Relaxed structures from a DFT study of As on Ga's site near the interface of HfO2 on GaAs(110)

They can include metastable forms and reference structures, such as a clean host or a free molecule. Learned potentials proposed many of the starting structures, and made any amorphous part.

A periodic cell (As49Ga47H4Hf39O78, charge -2), relaxed in r2SCAN:
217
Lattice="11.3358 0 0 0 12.0234 0 -0.0142 0.5917 27.5038" pbc="T T T"
Ga 8.247 2.31 0.12
As 6.88 4.378 0.293
As 1.156 0.127 0.351
As 1.319 4.061 0.439
Ga 2.779 2.026 0.472
Ga 8.685 10.383 0.489
Ga 8.538 6.121 0.633
As 1.253 8.098 0.696
As 7.447 8.262 0.667
Ga 2.609 6.076 0.793
As 4.76 10.19 1.199
Ga 2.332 10.241 1.354
Ga 5.833 0.136 2.137
As 9.74 2.279 2.245
Ga 11.206 0.327 2.395
As 4.288 2.096 2.423
Ga 5.609 4.192 2.423
Ga 11.324 4.108 2.492
As 4.317 6.269 2.495
Ga 5.671 8.362 2.459
As 9.906 6.101 2.607
As 9.932 10.266 2.575
Ga 11.167 8.166 2.654
As 2.613 10.266 3.79
Ga 8.434 2.165 4.342
As 7.004 0.165 4.359
As 1.302 0.253 4.409
As 1.49 4.172 4.433
Ga 2.915 2.132 4.458
As 7.022 4.17 4.451
Ga 2.869 6.247 4.49
Ga 8.403 6.191 4.529
As 1.361 8.234 4.53
As 7.027 8.233 4.52
Ga 8.446 10.234 4.502
As 9.908 2.186 6.355
Ga 0.011 4.186 6.396
Ga 5.626 12.096 6.419
Ga 11.331 0.179 6.505
As 4.267 2.135 6.496
Ga 5.627 4.175 6.464
As 4.275 6.223 6.51
As 9.918 6.198 6.475
As 4.149 10.185 6.451
As 9.9 10.211 6.505
Ga 11.329 8.228 6.567
Ga 5.632 8.297 6.552
Ga 8.506 2.185 8.378
As 1.444 4.193 8.393
As 7.111 12.192 8.386
Ga 2.825 2.162 8.472
As 7.076 4.184 8.459
Ga 2.846 6.206 8.499
Ga 8.511 6.184 8.485
As 1.453 8.215 8.541
As 7.107 8.195 8.512
Ga 2.924 10.216 8.503
Ga 8.528 10.194 8.532
As 1.421 12.181 8.525
As 9.976 2.205 10.36
Ga 0.067 4.196 10.385
Ga 5.622 4.181 10.447
Ga 5.676 12.19 10.36
As 4.233 2.155 10.491
As 4.254 6.214 10.535
As 9.938 6.168 10.478
Ga 0.057 8.145 10.543
Ga 5.654 8.238 10.484
As 9.997 10.162 10.537
As 4.206 10.219 10.564
Ga 0.027 12.208 10.558
As 7.275 12.19 12.235
Ga 8.497 2.28 12.272
As 1.531 4.168 12.348
As 7.027 4.194 12.447
Ga 8.39 6.211 12.377
As 7.031 8.227 12.49
Ga 8.569 10.127 12.515
Ga 2.919 2.128 12.594
As 1.458 8.113 12.593
Ga 2.744 10.207 12.554
Ga 2.978 6.144 12.667
As 1.371 12.232 12.665
Ga 5.67 12.099 13.957
As 10.019 2.336 14.225
Ga -0.003 4.492 14.163
As 9.679 6.235 14.424
Ga 11.18 8.194 14.43
Ga 5.7 4.156 14.532
Ga 5.66 8.244 14.541
As 4.16 10.223 14.467
As 4.341 2.065 14.587
Ga 11.132 12.227 14.639
As 9.799 10.193 14.696
As 4.31 6.179 14.774
H 8.972 2.393 15.316
O 1.181 5.057 15.429
O 6.506 11.684 15.606
H 6.598 8.478 15.767
O 7.038 4.122 15.951
O 0.409 8.022 16.325
O 0.086 0.719 16.522
Hf 4.376 11.931 16.643
Hf 8.336 5.619 16.737
Hf 1.564 6.259 16.835
O 8.665 7.914 17.211
O 9.073 3.827 17.316
Hf 10.248 9.081 17.337
O 6.535 6.301 17.415
Hf 7.247 11.621 17.395
O 3.08 1.193 17.481
O 5.859 1.2 17.477
O 2.741 10.756 17.495
Hf 6.927 2.873 17.618
O 3.229 7.498 17.623
O 8.528 1.324 17.68
Hf 10.394 2.337 17.655
O 2.884 4.929 17.729
O 5.088 3.782 17.827
O 5.385 10.52 17.793
O 8.998 10.678 17.829
O 0.22 5.53 18.035
Hf 4.64 5.951 18
Hf 1.295 12.188 18.071
O 1.081 2.471 18.206
Hf 3.21 3.025 18.388
Hf 3.709 9.294 18.49
O 8.716 5.969 18.734
O 0.094 10.417 18.67
Hf 7.414 7.587 18.918
O 10.806 0.933 19.136
O 10.635 7.946 19.052
O 5.279 7.769 19.199
O 7.25 11.813 19.494
Hf 10.547 5.943 19.64
Hf 9.316 11.706 19.635
O 7.163 3.222 19.651
O 10.426 3.466 19.681
O 2.159 9.063 19.86
O 7.696 9.297 19.863
O 1.925 0.676 19.993
O 4.34 2.14 20.031
O 4.961 5.224 19.952
O 2.257 3.746 20.056
O 4.196 10.396 20.225
Hf 0.172 9.154 20.378
Hf 0.722 2.411 20.454
Hf 6.281 10.486 20.657
O 7.251 6.832 20.805
Hf 8.78 3.409 20.937
O 8.941 1.265 20.98
Hf 5.535 3.444 20.96
O 0.665 6.385 21.034
O 10.154 10.607 21.09
Hf 3.5 0.556 21.234
O 9.403 5.301 21.209
Hf 5.267 6.775 21.265
O 3.29 7.042 21.358
Hf 2.264 5.174 21.556
O 5.438 12.129 21.605
O 10.045 8.048 21.681
O 5.31 8.814 21.824
Hf 3.135 9.137 21.754
O 0.177 1.283 22.105
O 0.912 3.685 22.121
O 7.228 4.36 22.111
O 4.121 4.3 22.225
O 1.143 8.911 22.233
O 7.572 10.896 22.306
O 2.954 1.825 22.61
Hf 8.175 6.289 22.575
O 3.057 11.036 22.586
O 5.96 2.337 22.689
Hf 9.194 9.578 22.75
O 9.342 3.008 22.847
Hf 9.677 0.894 22.882
Hf 0.197 7.249 23.081
O 5.878 6.499 23.172
O 7.712 8.289 23.296
O 1.792 5.898 23.371
Hf 6.283 12.301 23.397
O 10 6.031 23.577
Hf 0.938 2.432 23.785
O 3.556 8.566 23.812
O 10.025 11.144 23.812
Hf 5.742 8.643 23.904
O 7.931 1.164 24.048
Hf 4.251 3.077 23.961
Hf 7.627 3.212 24.017
O 10.211 8.577 24.192
O 5.516 10.614 24.188
O 4.694 1.043 24.541
O 7.824 5.363 24.48
Hf 3.415 11.546 24.542
O 10.688 1.46 24.626
O 1.682 12.516 24.695
O 2.451 3.245 24.82
O 4.029 5.072 24.803
O 0.209 4.218 24.884
O 5.946 3.559 25.007
Hf 5.845 5.702 25.229
O 0.84 7.253 25.15
Hf 2.052 5.294 25.299
O 0.896 9.868 25.29
Hf 9.85 5.104 25.362
Hf 11.289 11.68 25.442
O 5.728 7.638 25.569
Hf 2.543 8.597 25.585
O 8.84 3.415 25.765
O 3.438 10.279 26.002
Hf 10.709 8.582 26.108
O 3.091 6.827 26.415
O 9.776 6.747 26.576
O 10.009 10.448 26.608
H 3.812 2.571 26.811
H 6.54 8.795 26.974
As 7.126 0.778 27.467

A periodic cell (As49Ga47H4Hf39O78, charge -1, net moment 1 μB), relaxed in r2SCAN:
217
Lattice="11.3358 0 0 0 12.0234 0 -0.0142 0.5917 27.5038" pbc="T T T"
Ga 8.267 2.307 0.102
As 6.903 4.373 0.295
As 1.219 0.081 0.402
As 1.344 4.048 0.445
Ga 2.802 2.016 0.483
Ga 8.704 10.377 0.482
Ga 8.569 6.107 0.631
As 1.292 8.112 0.737
As 7.478 8.247 0.652
Ga 2.625 6.068 0.797
As 4.84 10.177 1.224
Ga 2.462 10.217 1.352
Ga 5.873 0.155 2.13
As 9.771 2.256 2.243
Ga 11.235 0.297 2.416
As 4.31 2.09 2.428
Ga 5.634 4.182 2.418
Ga 5.719 8.313 2.444
Ga 0.007 4.094 2.482
As 4.334 6.253 2.496
As 9.933 6.093 2.611
As 9.935 10.258 2.582
Ga 11.178 8.167 2.661
As 2.638 10.236 3.999
As 7.037 0.17 4.342
Ga 8.461 2.171 4.333
As 1.486 4.158 4.434
As 7.035 4.161 4.447
As 1.305 0.247 4.463
Ga 2.93 2.134 4.455
Ga 2.877 6.221 4.482
Ga 8.425 6.169 4.524
As 7.058 8.214 4.5
Ga 8.457 10.228 4.51
As 1.342 8.198 4.573
Ga 5.65 0.138 6.371
As 9.898 2.194 6.36
Ga 0.015 4.18 6.404
As 4.186 10.203 6.428
Ga 11.301 0.189 6.531
As 4.258 2.153 6.5
Ga 5.642 4.175 6.461
As 4.261 6.205 6.507
As 9.906 6.179 6.482
Ga 5.638 8.242 6.491
As 9.893 10.207 6.514
Ga 11.293 8.208 6.593
Ga 8.486 2.187 8.374
As 1.437 4.191 8.398
As 7.086 12.186 8.373
Ga 2.822 2.167 8.486
As 7.06 4.184 8.466
Ga 2.842 6.198 8.509
Ga 8.485 6.186 8.48
As 1.429 8.194 8.541
As 7.073 8.205 8.488
Ga 2.838 10.215 8.464
Ga 8.511 10.193 8.531
As 1.394 12.201 8.53
As 9.955 2.205 10.351
Ga 0.045 4.2 10.383
Ga 5.657 12.194 10.353
As 4.22 2.158 10.499
Ga 5.609 4.182 10.457
As 4.241 6.213 10.537
As 9.914 6.175 10.47
Ga 5.632 8.238 10.471
As 4.185 10.221 10.499
As 9.977 10.164 10.532
Ga 0.036 8.147 10.554
Ga 0.003 12.211 10.572
As 7.259 12.191 12.221
Ga 8.482 2.281 12.269
As 1.509 4.172 12.345
As 7.015 4.196 12.45
Ga 8.371 6.216 12.375
As 7.011 8.233 12.472
Ga 8.552 10.129 12.517
Ga 2.727 10.213 12.521
Ga 2.898 2.134 12.6
As 1.443 8.118 12.589
Ga 2.958 6.145 12.668
As 1.353 12.235 12.663
Ga 5.659 12.109 13.951
As 10.003 2.339 14.218
Ga 11.313 4.498 14.163
As 9.663 6.245 14.418
Ga 11.167 8.2 14.432
As 4.147 10.231 14.432
Ga 5.687 4.162 14.538
Ga 5.639 8.249 14.526
As 4.328 2.071 14.585
Ga 11.113 12.23 14.646
As 9.779 10.197 14.693
As 4.292 6.184 14.765
H 8.951 2.399 15.304
O 1.164 5.065 15.423
O 6.491 11.687 15.6
H 6.59 8.482 15.742
O 7.027 4.127 15.952
O 0.401 8.026 16.32
O 0.081 0.723 16.521
Hf 4.371 11.932 16.636
Hf 8.329 5.624 16.738
Hf 1.563 6.262 16.831
O 8.66 7.916 17.211
O 9.068 3.831 17.312
Hf 10.243 9.082 17.341
O 6.528 6.307 17.416
Hf 7.243 11.625 17.389
O 3.081 1.194 17.482
O 5.854 1.203 17.472
O 2.737 10.757 17.488
Hf 6.924 2.875 17.619
O 3.228 7.501 17.625
O 8.525 1.327 17.677
Hf 10.391 2.342 17.66
O 2.884 4.93 17.719
O 5.087 3.786 17.836
O 5.38 10.52 17.783
O 8.993 10.681 17.825
O 0.223 5.537 18.037
Hf 4.637 5.953 18.008
Hf 1.293 12.193 18.071
O 1.08 2.471 18.207
Hf 3.208 3.028 18.388
Hf 3.707 9.298 18.489
O 8.715 5.971 18.735
O 0.087 10.422 18.674
Hf 7.413 7.591 18.921
O 10.804 0.936 19.137
O 10.63 7.951 19.057
O 5.278 7.772 19.207
O 7.247 11.814 19.49
Hf 10.547 5.946 19.64
Hf 9.315 11.706 19.632
O 7.163 3.224 19.653
O 10.425 3.469 19.68
O 2.158 9.07 19.863
O 7.697 9.301 19.866
O 1.925 0.68 19.995
O 4.338 2.144 20.037
O 4.955 5.23 19.959
O 2.254 3.753 20.055
O 4.197 10.4 20.225
Hf 0.172 9.16 20.381
Hf 0.723 2.415 20.455
Hf 6.282 10.491 20.657
O 7.252 6.836 20.81
Hf 8.781 3.41 20.937
O 8.942 1.266 20.985
Hf 5.535 3.448 20.96
O 0.665 6.39 21.04
O 10.152 10.611 21.095
Hf 3.5 0.561 21.238
O 9.405 5.302 21.211
Hf 5.267 6.783 21.267
O 3.291 7.05 21.37
Hf 2.266 5.177 21.557
O 5.439 12.132 21.609
O 10.047 8.053 21.691
O 5.312 8.821 21.831
Hf 3.136 9.145 21.754
O 0.182 1.286 22.11
O 0.917 3.687 22.126
O 7.231 4.361 22.113
O 4.121 4.3 22.23
O 1.144 8.92 22.238
O 7.573 10.896 22.313
O 2.952 1.828 22.618
Hf 8.182 6.291 22.573
O 3.062 11.041 22.593
O 5.964 2.34 22.694
Hf 9.197 9.583 22.754
Hf 9.682 0.9 22.883
O 9.346 3.01 22.85
Hf 0.205 7.256 23.081
O 5.882 6.504 23.176
O 7.72 8.29 23.302
O 1.795 5.904 23.376
Hf 6.287 12.303 23.399
O 10.008 6.038 23.579
Hf 0.951 2.431 23.786
O 3.561 8.584 23.822
O 10.041 11.147 23.817
Hf 5.756 8.65 23.904
Hf 4.255 3.077 23.964
Hf 7.625 3.213 24.01
O 7.936 1.166 24.051
O 10.212 8.582 24.206
O 5.521 10.619 24.203
O 4.696 1.043 24.546
O 7.831 5.363 24.479
O 10.702 1.461 24.636
Hf 3.428 11.538 24.552
O 1.696 12.515 24.712
O 2.458 3.246 24.832
O 4.032 5.078 24.803
O 0.217 4.222 24.89
O 5.949 3.565 25.012
Hf 5.85 5.708 25.217
O 0.855 7.263 25.163
Hf 2.059 5.295 25.298
O 0.912 9.866 25.3
Hf 9.854 5.103 25.355
Hf 11.3 11.678 25.435
O 5.724 7.643 25.571
Hf 2.566 8.597 25.587
O 8.847 3.413 25.765
O 3.437 10.287 26.036
Hf 10.731 8.58 26.106
O 3.098 6.828 26.427
O 9.803 6.739 26.583
O 10.029 10.449 26.618
H 3.828 2.558 26.82
H 6.57 8.77 26.96
As 7.147 0.774 27.461

A periodic cell (As49Ga47H4Hf39O78, charge -1, net moment 1 μB), relaxed in r2SCAN:
217
Lattice="11.3358 0 0 0 12.0234 0 -0.0142 0.5917 27.5038" pbc="T T T"
Ga 8.201 2.314 0.096
As 1.16 0.167 0.323
As 6.847 4.383 0.28
As 1.345 4.057 0.445
Ga 2.819 2.04 0.463
Ga 8.704 10.386 0.493
Ga 8.476 6.149 0.606
As 1.237 8.043 0.706
As 7.365 8.318 0.653
Ga 2.648 6.055 0.791
Ga 2.235 10.211 1.217
As 4.546 10.28 2.097
Ga 5.952 0.254 2.199
As 9.724 2.276 2.214
Ga 11.216 0.345 2.385
As 4.312 2.123 2.426
Ga 5.638 4.202 2.433
Ga 11.31 4.112 2.464
As 4.321 6.255 2.518
Ga 5.767 8.251 2.54
As 9.875 6.105 2.57
As 9.961 10.263 2.571
Ga 11.171 8.141 2.679
As 2.472 10.267 3.708
As 7.077 0.189 4.4
As 1.309 0.344 4.401
Ga 8.483 2.189 4.356
As 1.472 4.168 4.419
Ga 2.945 2.177 4.464
As 7.041 4.168 4.46
Ga 2.87 6.207 4.514
Ga 8.445 6.164 4.547
Ga 8.491 10.235 4.512
As 1.352 8.144 4.564
As 7.1 8.212 4.567
As 4.14 10.193 6.341
As 9.935 2.193 6.365
Ga 0.039 4.183 6.416
Ga 5.631 12.102 6.413
Ga 0.014 0.181 6.511
As 4.281 2.144 6.5
Ga 5.647 4.176 6.478
As 4.287 6.216 6.516
As 9.929 6.174 6.496
Ga 5.628 8.3 6.545
As 9.93 10.206 6.511
Ga 11.328 8.2 6.597
Ga 8.51 2.181 8.378
As 1.464 4.193 8.404
Ga 2.929 10.213 8.434
As 7.113 12.186 8.379
Ga 2.839 2.162 8.481
As 7.082 4.177 8.47
Ga 2.861 6.204 8.512
Ga 8.502 6.181 8.492
As 1.467 8.21 8.544
As 7.104 8.2 8.504
Ga 8.536 10.193 8.531
As 1.436 12.182 8.518
As 9.982 2.201 10.353
Ga 0.067 4.198 10.385
Ga 5.683 12.186 10.358
As 4.241 2.151 10.495
Ga 5.626 4.177 10.459
As 4.266 6.213 10.541
As 9.939 6.173 10.474
Ga 0.063 8.146 10.546
Ga 5.659 8.241 10.484
As 4.208 10.218 10.512
As 10.002 10.162 10.532
Ga 0.032 12.206 10.554
As 7.28 12.188 12.23
Ga 8.503 2.277 12.268
As 1.532 4.169 12.346
As 7.035 4.192 12.449
Ga 8.392 6.213 12.377
As 7.034 8.23 12.488
Ga 8.574 10.127 12.514
Ga 2.748 10.208 12.521
Ga 2.918 2.129 12.595
As 1.463 8.114 12.588
Ga 2.979 6.144 12.668
As 1.374 12.231 12.656
Ga 5.672 12.103 13.95
As 10.024 2.335 14.22
Ga -0.002 4.492 14.161
As 9.682 6.237 14.422
Ga 11.184 8.195 14.427
As 4.159 10.228 14.441
Ga 5.701 4.158 14.532
Ga 5.657 8.25 14.537
As 4.343 2.067 14.584
Ga 11.135 12.225 14.637
As 9.801 10.194 14.693
As 4.311 6.181 14.772
H 8.973 2.392 15.308
O 1.179 5.056 15.429
O 6.499 11.682 15.603
H 6.593 8.486 15.764
O 7.036 4.125 15.953
O 0.412 8.022 16.322
O 0.09 0.721 16.521
Hf 4.377 11.932 16.634
Hf 8.337 5.62 16.736
Hf 1.567 6.259 16.832
O 8.667 7.913 17.21
O 9.075 3.829 17.314
Hf 10.25 9.08 17.332
O 6.537 6.305 17.42
Hf 7.247 11.622 17.389
O 3.086 1.193 17.482
O 5.862 1.202 17.472
O 2.741 10.756 17.488
Hf 10.397 2.338 17.65
Hf 6.93 2.874 17.618
O 3.233 7.5 17.626
O 8.534 1.323 17.681
O 2.888 4.928 17.723
O 5.093 3.785 17.838
O 5.385 10.522 17.794
O 8.995 10.675 17.825
O 0.227 5.532 18.038
Hf 4.641 5.952 17.999
Hf 1.3 12.192 18.069
O 1.085 2.471 18.207
Hf 3.213 3.027 18.387
Hf 3.708 9.299 18.487
O 8.719 5.969 18.737
O 0.091 10.422 18.67
Hf 7.421 7.59 18.917
O 10.638 7.947 19.05
O 10.81 0.939 19.136
O 5.281 7.772 19.209
O 7.254 11.816 19.491
Hf 10.549 5.943 19.638
Hf 9.321 11.708 19.622
O 7.163 3.225 19.653
O 10.426 3.469 19.68
O 2.161 9.066 19.862
O 7.695 9.298 19.871
O 1.926 0.675 19.997
O 4.338 2.142 20.04
O 4.944 5.231 19.961
O 2.256 3.751 20.055
O 4.192 10.399 20.226
Hf 0.723 2.414 20.45
Hf 0.174 9.157 20.372
Hf 6.278 10.495 20.645
O 7.254 6.833 20.807
Hf 8.781 3.408 20.932
O 8.94 1.267 20.98
Hf 5.532 3.452 20.958
O 0.669 6.39 21.036
O 10.15 10.609 21.085
Hf 3.494 0.564 21.245
O 9.408 5.299 21.216
Hf 5.266 6.793 21.253
O 3.291 7.054 21.389
Hf 2.268 5.174 21.553
O 5.435 12.13 21.606
O 10.046 8.046 21.677
O 5.308 8.827 21.836
Hf 3.133 9.151 21.756
O 0.172 1.286 22.104
O 0.907 3.691 22.122
O 7.224 4.356 22.109
O 4.115 4.291 22.231
O 1.142 8.92 22.234
O 7.562 10.89 22.314
O 2.931 1.841 22.611
Hf 8.179 6.285 22.569
O 3.069 11.044 22.601
O 5.954 2.335 22.698
Hf 9.195 9.582 22.735
Hf 9.672 0.901 22.878
O 9.332 3.008 22.853
Hf 0.203 7.251 23.069
O 5.874 6.507 23.169
O 7.726 8.285 23.302
O 1.786 5.897 23.371
Hf 6.277 12.295 23.396
O 9.997 6.045 23.593
Hf 0.943 2.429 23.775
O 3.557 8.624 23.845
O 10.031 11.147 23.806
Hf 5.766 8.65 23.9
Hf 4.236 3.068 23.961
Hf 7.605 3.207 24.001
O 7.923 1.16 24.056
O 10.231 8.592 24.179
O 5.527 10.614 24.226
O 4.67 1.024 24.536
O 7.818 5.351 24.474
O 10.697 1.46 24.626
Hf 3.429 11.499 24.577
O 1.697 12.494 24.695
O 2.44 3.242 24.835
O 4.014 5.073 24.788
O 0.195 4.228 24.899
O 5.931 3.559 25.01
Hf 5.829 5.705 25.202
O 0.856 7.259 25.16
Hf 2.043 5.293 25.292
O 0.93 9.871 25.308
Hf 9.829 5.105 25.364
Hf 11.295 11.676 25.416
O 5.735 7.641 25.565
Hf 2.574 8.598 25.615
O 8.82 3.405 25.779
Hf 10.727 8.575 26.082
O 3.464 10.28 26.109
O 3.112 6.817 26.423
O 9.737 6.774 26.569
O 10.01 10.436 26.608
H 3.848 2.574 26.804
H 6.395 8.901 27.004
As 7.082 0.742 27.483

A periodic cell (As49Ga47H4Hf39O78, charge -2), relaxed in r2SCAN:
217
Lattice="11.3358 0 0 0 12.0234 0 -0.0142 0.5917 27.5038" pbc="T T T"
Ga 8.245 2.357 0.15
As 6.919 4.462 0.315
As 1.312 0.073 0.374
As 1.276 4.006 0.44
Ga 8.735 10.381 0.417
Ga 2.831 2.036 0.479
Ga 8.518 6.32 0.556
Ga 2.836 10.17 0.629
As 1.317 8.136 0.739
Ga 2.533 6.024 0.838
As 5.138 9.919 1.303
Ga 5.862 0.098 2.09
As 9.785 2.196 2.219
Ga 5.615 4.12 2.412
Ga 0.008 0.255 2.47
As 4.283 2.03 2.452
Ga 11.241 4.114 2.461
As 4.224 6.115 2.554
As 9.916 6.21 2.554
As 9.907 10.267 2.56
Ga 11.26 8.261 2.711
Ga 5.042 8.356 3.132
As 3.283 9.696 4.247
As 7.019 0.136 4.317
Ga 8.453 2.136 4.306
Ga 2.776 2.033 4.428
As 1.368 4.061 4.434
As 7.034 4.132 4.427
Ga 2.78 6.021 4.517
Ga 8.429 6.142 4.488
As 7.059 8.169 4.514
Ga 8.447 10.2 4.506
As 1.367 12.105 4.47
As 1.457 8.079 4.625
Ga 5.615 12.152 6.324
Ga 11.286 0.255 6.397
As 4.202 2.124 6.449
As 9.806 2.189 6.388
Ga 5.63 4.119 6.449
Ga 11.284 4.141 6.413
As 4.247 6.139 6.503
As 9.893 6.174 6.471
Ga 5.721 8.12 6.548
As 4.248 10.08 6.486
As 9.903 10.22 6.498
Ga 11.292 8.207 6.565
Ga 8.422 2.161 8.383
As 1.413 4.158 8.392
As 7.039 12.144 8.354
Ga 2.809 2.133 8.464
As 7.029 4.166 8.478
Ga 8.491 6.146 8.483
Ga 2.834 6.157 8.501
As 1.402 8.149 8.539
Ga 2.75 10.196 8.451
Ga 8.512 10.173 8.504
As 1.34 12.197 8.474
As 7.098 8.164 8.555
As 9.928 2.181 10.346
Ga 5.629 12.173 10.341
Ga 0.036 4.167 10.383
As 4.199 2.143 10.492
Ga 5.584 4.172 10.463
As 9.911 6.144 10.48
As 4.215 6.199 10.547
Ga 5.611 8.221 10.492
As 4.153 10.203 10.469
As 9.964 10.15 10.525
Ga -0.004 12.196 10.545
Ga 0.018 8.127 10.555
As 7.243 12.175 12.208
Ga 8.466 2.267 12.268
As 1.492 4.154 12.357
Ga 8.357 6.204 12.377
As 6.998 4.185 12.458
As 6.995 8.224 12.494
Ga 8.544 10.118 12.513
Ga 2.716 10.206 12.508
Ga 2.888 2.12 12.597
As 1.428 8.111 12.594
Ga 2.937 6.135 12.67
As 1.338 12.226 12.654
Ga 5.66 12.102 13.95
As 9.983 2.329 14.223
Ga 11.297 4.488 14.176
As 9.651 6.241 14.425
Ga 11.157 8.197 14.44
As 4.134 10.234 14.428
Ga 5.618 8.245 14.541
As 4.327 2.063 14.58
Ga 5.677 4.164 14.55
Ga 11.11 12.228 14.647
As 9.771 10.195 14.699
As 4.267 6.18 14.772
H 8.937 2.376 15.316
O 1.136 5.049 15.452
O 6.497 11.697 15.601
H 6.554 8.476 15.769
O 7.02 4.137 15.967
O 0.395 8.026 16.33
O 0.08 0.734 16.525
Hf 4.364 11.947 16.63
Hf 8.324 5.636 16.753
Hf 1.565 6.263 16.839
O 8.656 7.92 17.225
O 9.068 3.84 17.315
Hf 10.238 9.09 17.35
O 6.526 6.317 17.438
Hf 7.231 11.63 17.4
O 3.081 1.211 17.48
O 5.854 1.216 17.474
O 2.739 10.773 17.493
Hf 6.926 2.887 17.637
O 3.233 7.507 17.642
O 8.526 1.335 17.709
Hf 10.392 2.354 17.669
O 2.89 4.938 17.726
O 5.376 10.531 17.766
O 8.985 10.689 17.831
O 5.092 3.805 17.853
Hf 4.639 5.965 18.037
O 0.236 5.556 18.067
Hf 1.294 12.204 18.074
O 1.08 2.492 18.209
Hf 3.215 3.04 18.398
Hf 3.714 9.31 18.495
O 0.086 10.435 18.673
O 8.716 5.975 18.752
Hf 7.414 7.594 18.948
O 10.811 0.949 19.145
O 10.625 7.966 19.068
O 5.283 7.788 19.235
O 7.238 11.809 19.504
Hf 9.312 11.726 19.634
O 7.167 3.248 19.667
O 10.42 3.479 19.684
Hf 10.55 5.965 19.663
O 2.161 9.096 19.865
O 7.706 9.303 19.886
O 1.944 0.705 19.985
O 4.365 2.171 20.034
O 4.95 5.258 19.985
O 2.269 3.77 20.064
O 4.235 10.366 20.225
Hf 0.172 9.176 20.391
Hf 0.728 2.437 20.452
Hf 6.294 10.486 20.692
O 7.254 6.847 20.839
O 8.933 1.274 20.993
Hf 8.784 3.421 20.956
Hf 5.544 3.477 20.987
O 0.681 6.414 21.043
O 10.144 10.626 21.095
Hf 3.505 0.622 21.244
O 9.412 5.312 21.233
Hf 5.272 6.802 21.312
O 3.299 7.085 21.432
Hf 2.266 5.195 21.576
O 5.431 12.122 21.626
O 10.055 8.069 21.699
Hf 3.14 9.181 21.758
O 5.312 8.836 21.912
O 0.175 1.304 22.088
O 0.889 3.726 22.113
O 7.233 4.364 22.135
O 4.131 4.333 22.249
O 1.15 8.937 22.233
O 7.556 10.885 22.353
O 3.032 11.091 22.535
O 2.915 1.915 22.563
Hf 8.185 6.294 22.608
O 5.938 2.34 22.702
Hf 9.21 9.596 22.774
Hf 9.686 0.91 22.894
O 9.343 3.019 22.865
Hf 0.214 7.28 23.105
O 5.905 6.519 23.206
O 7.742 8.289 23.349
O 1.802 5.918 23.395
Hf 6.268 12.314 23.421
O 10.009 6.068 23.607
Hf 0.958 2.448 23.76
O 10.05 11.164 23.816
O 3.518 8.834 23.905
Hf 4.241 3.07 23.975
Hf 5.801 8.665 23.978
O 7.93 1.169 24.052
Hf 7.64 3.218 24.055
O 10.263 8.616 24.201
O 5.516 10.635 24.265
O 4.607 0.994 24.488
O 7.829 5.37 24.51
Hf 3.422 11.406 24.529
O 10.732 1.476 24.621
O 1.768 12.514 24.648
O 2.446 3.233 24.839
O 4.019 5.053 24.82
O 0.212 4.227 24.869
O 5.94 3.544 25.021
O 0.868 7.291 25.172
Hf 2.041 5.272 25.322
Hf 5.826 5.69 25.254
O 0.96 9.875 25.282
Hf 9.863 5.109 25.383
Hf 0.042 11.704 25.418
O 5.466 7.595 25.559
Hf 2.545 8.551 25.66
O 8.847 3.413 25.781
H 8.516 8.808 25.936
Hf 10.692 8.634 26.136
O 3.366 10.339 26.221
O 3.042 6.768 26.463
O 9.888 6.708 26.612
O 10.22 10.595 26.677
H 3.864 2.685 26.816
As 7.532 8.991 27.141
As 7.154 0.819 27.458
